DFT results

DFT-PBEsol run on Sr₂ScNbO₆ (I4/m), +1.5% uniaxial strain parallel to [100] finished: volume = 13 Å³ per atom